Simulation summary

Calculations on Ru substituting for W at the coincidence interface of tetragonal WSi2(110) with N-terminated TiN(111) (one solute atom per 0.71 nm², matched at 4:9 surface cells, rotated by 0.2°, TiN strained by 1.2% and 0.4%) with r²SCAN (remark: not checked against measurements; an idealized interface, with no sites tried inside the TiN; the fracture surfaces are metastable) yield a bulk-to-free-surface segregation energy of a substitutional solute, bulk WSi2 to WSi2 fracture surface (negative ⇒ segregation favoured) of -1.74 eV.